formula	symmetry	system	functional	remark	result
Au (111) surface	-	14.2 Å thin film	DFT (PBEsol)	-	density of states within about 0.2 eV of the Fermi level 0.295 states/eV per atom
ordered Sn0.5Ge0.5 (001) surface	Pmma	film thickness: 18.8 Å, termination: H	r2SCAN meta-GGA	doubtful	density of states within about 0.2 eV of the Fermi level 0.040 states/eV per atom
P4Ta (101) surface	P4/mmm	10.8 Å thin film	AM05	-	density of states within about 0.2 eV of the Fermi level 0.441 states/eV per atom
L11 CuPt (10-10) surface	-	6.3 Å thin film	vdW-DF-C09	-	density of states within about 0.2 eV of the Fermi level 0.790 states/eV per atom
AlCu	R-3m	-	DFT-LDA	-	density of states within about 0.2 eV of the Fermi level 0.326 states/eV per atom; mean Fermi velocity 9.762 10⁵ m/s
Nb (311) surface	-	5.0 Å thin film	PW91	-	density of states within about 0.2 eV of the Fermi level 1.306 states/eV per atom
AlSb	-	(100)-oriented film, ≈14-Å-thick layer	r2SCAN+rVV10	doubtful	density of states within about 0.2 eV of the Fermi level 0.375 states/eV per atom
CoB	Pnma	-	DFT-LDA	doubtful	density of states within about 0.2 eV of the Fermi level 0.160 states/eV per atom
PtNiS2	R3m	-	rev-vdW-DF2	-	density of states within about 0.2 eV of the Fermi level 0.589 states/eV per atom; mean Fermi velocity 4.784 10⁵ m/s
N3NbTi2	I4/mmm	-	optB86b-vdW	-	density of states within about 0.2 eV of the Fermi level 0.447 states/eV per atom
Al2Ga	-	(001)-oriented film, t_film ≈ 9 Å, surface ∥ parent {111}_cubic, outermost Al → Sn	r2SCAN meta-GGA	-	density of states within about 0.2 eV of the Fermi level 0.489 states/eV per atom
AgAl	R-3m	(11-20) surface, 10.2 Å film	DFT (PBEsol)	-	density of states within about 0.2 eV of the Fermi level 0.384 states/eV per atom